Relaxed structures from a DFT study of the reaction CF* → C* + F* on Ru(0001) precovered with 5.9 N per nm²

They can include metastable forms and reference structures, such as a clean host or a free molecule. Learned potentials proposed many of the starting structures, and made any amorphous part.

A slab (N6Ru64), relaxed in rev-vdW-DF2 with the first 32 atoms held:
70
Lattice="10.8425 0 0 -5.4212 9.3898 0 0 0 22.5" pbc="T T F"
Ru 0 1.565 6
Ru 2.711 1.565 6
Ru 5.421 1.565 6
Ru 8.132 1.565 6
Ru -1.355 3.912 6
Ru 1.355 3.912 6
Ru 4.066 3.912 6
Ru 6.777 3.912 6
Ru -2.711 6.26 6
Ru 0 6.26 6
Ru 2.711 6.26 6
Ru 5.421 6.26 6
Ru -4.066 8.607 6
Ru -1.355 8.607 6
Ru 1.355 8.607 6
Ru 4.066 8.607 6
Ru 1.355 0.783 8.138
Ru 4.066 0.783 8.138
Ru 6.777 0.783 8.138
Ru 9.487 0.783 8.138
Ru 0 3.13 8.138
Ru 2.711 3.13 8.138
Ru 5.421 3.13 8.138
Ru 8.132 3.13 8.138
Ru -1.355 5.477 8.138
Ru 1.355 5.477 8.138
Ru 4.066 5.477 8.138
Ru 6.777 5.477 8.138
Ru -2.711 7.825 8.138
Ru 0 7.825 8.138
Ru 2.711 7.825 8.138
Ru 5.421 7.825 8.138
Ru 2.715 1.579 10.249
Ru 1.362 3.906 10.248
Ru 1.373 8.598 10.25
Ru 4.063 8.6 10.249
Ru 0.006 1.577 10.294
Ru 5.41 1.578 10.28
Ru 8.142 1.552 10.296
Ru -1.366 3.913 10.297
Ru 4.057 3.903 10.299
Ru 6.779 3.915 10.251
Ru -2.726 6.256 10.25
Ru 0.012 6.258 10.279
Ru 2.71 6.279 10.3
Ru 5.436 6.251 10.3
Ru -4.066 8.595 10.28
Ru -1.353 8.608 10.297
Ru 4.068 5.476 12.331
Ru 1.344 0.739 12.386
Ru 4.095 0.77 12.387
Ru 6.744 0.813 12.386
Ru 9.533 0.848 12.407
Ru -0.08 3.137 12.406
Ru 5.397 3.111 12.386
Ru 8.172 3.055 12.406
Ru -1.308 5.491 12.388
Ru 1.352 5.507 12.386
Ru -0.019 7.806 12.384
Ru 5.456 7.809 12.387
Ru -2.713 7.852 12.386
Ru 2.739 3.153 12.471
Ru 6.743 5.489 12.472
Ru 2.717 7.789 12.475
N 2.725 1.464 13.48
N 6.766 3.789 13.49
N 1.263 3.983 13.492
N -2.63 6.314 13.481
N 1.27 8.649 13.482
N 4.184 8.648 13.488
